With r²SCAN+D4, we obtain for β-trisilicon tetranitride (relaxed from P63/m) (remark: doubtful: it includes the strain energy of another functional's geometry) an energy relative to the I-43d structure of -90.68 meV/atom.